First-principles data

compound & symmetry & system & theory & computed band gap [eV] \\
\hline
GaAl$_5$P$_6$ & P$\bar{4}$m2, No. 115 & at 1 GPa & evGW@r2SCAN & 2.48 \\